amorphous InGaZnO4 (cooled at 3 K/ps), Ga atom (bonded to 5 O at 1.90 to 2.02 Å), defect-free, quenched sample 3 by r2SCAN meta-GGA (remark: such values missed their lab check; a learned potential made the glass) -> C_Q(⁷¹Ga) -16.4 MHz, electric field gradient asymmetry parameter 0.62